| formula | space group | case | expt. | functional | remark | result |
|---|---|---|---|---|---|---|
| trigonal GaAl₂Sb₃(11-20) surface | P3m1 | 6.6 Å film | - | GGA-PBEsol | - | ionization potential (IP) 4.73 eV |
| rhombohedral ordered Ba₀.₂Sr₀.₈(0001) surface | R-3m | 17.2 Å film | - | PET-MAD-S 1.6 (machine-learned potential) | - | specific surface energy 0.36 J/m2 |
| monoclinic ordered In₀.₇₅Ga₀.₂₅N | Cm | - | - | r²SCAN | - | average nearest-neighbor distance around Ga (CN = 4) 1.985 Å |
| orthorhombic LaBi₂ | Cmce | Y dopant on a La site, 1 in 8 | - | r²SCAN | doubtful | density of states within about 0.4 eV of the Fermi energy 0.412 states/eV per atom |
| tetragonal NaAlGe(100) surface | P4/nmm | 4.2 Å film | - | RPBE | doubtful: it includes the strain energy of another functional's geometry | specific surface energy 0.48 J/m2 |
| trigonal GaIn₂P₂As | P3m1 | neutral missing P atom (next to 1 Ga and 3 In), 24-atom cell | - | DFT-LDA | doubtful: the moment doesn't fit the electron count, so bands are partly filled on this k-mesh | net μ_spin per cell 0.726 μ_B; largest local magnetic moment (spin contribution) 0.060 μ_B |
| monoclinic Hf₃Zr₂C₂N₃ | Cm | neutral missing C atom (next to 5 Hf and 1 Zr), 30-atom cell | - | r²SCAN | - | density of states within about 0.4 eV of the Fermi energy 0.243 states/eV per atom |
| rhombohedral PbCdSeTe | R3m | - | - | DFT-LDA | - | mean atomic volume 26.9 Å3/atom |
| ZnSiO3 | Ibam | - | ZnSiO3 (phase not stated): formation enthalpy -1260 kJ/mol (298 K) | PBE+D3(BJ) | doubtful: it includes the strain energy of another functional's geometry | formation energy -2.10 eV/atom |
| monoclinic ordered PdGe₀.₅Si₀.₅ | Cm | - | - | r²SCAN | - | density of states within about 0.4 eV of the Fermi energy 0.246 states/eV per atom |
| AuCuSn2 | P-6m2 | (11-20) surface, 8.5 Å film | - | r²SCAN | doubtful | density of states within about 0.2 eV of the Fermi energy 0.341 states/eV per atom |
| monoclinic BiSb₃Se₄Te₂ | Pm | sheet, 2 layers | - | PBE+D3(BJ) | - | ⟨dNN⟩ 2.853 Å; thickness d from the bottommost to the topmost atom 16.84 Å; mean spacing of neighbouring layers 9.626 Å |
| trigonal SnPtS₂Te₂ | P3m1 | - | - | DFT-LDA | - | density of states within about 0.4 eV of the Fermi energy 0.390 states/eV per atom |
| Ruddlesden–Popper potassium tetrafluoronickelate | - | neutral missing K atom, 28-atom cell | - | GGA-PBE | doubtful | calculated widest band gap in the vicinity of the Fermi level 1.494 eV |
| orthorhombic ordered Ge₀.₈₇₅Si₀.₁₂₅ | Amm2 | B dopant on a Si site, 1 in 4 | - | GGA-PBE | doubtful: it includes the strain energy of another functional's geometry | substitution energy E_sub 0.91 eV |
| monoclinic In₂GeSiO₇ | Cm | Mg dopant on an In site, 16.7% Mg | - | GGA-PBEsol | - | calculated widest band gap in the vicinity of the Fermi level 2.488 eV; calculated energy gap between occupied and unoccupied states 0.133 eV |